Simulation summary

HfZrSn2O8 (space group P-1), 1 + 1 superlattice | mBJ | CBM effective mass: 0.51 mₑ
Cd2Zn2Se2TeS (space group P3m1), superlattice with 2/2 periodicity | DFT-PBE | CBM effective mass: 0.09 mₑ
In2AlGaO6 (space group R3), superlattice with 1/1 periodicity | r2SCAN+D3(BJ) | CBM effective mass: 0.24 mₑ
ordered Si0.5Ge0.5C3 (space group P-4m2), superlattice with 1/1 periodicity | PBEsol+D3 | CBM effective mass: 0.47 mₑ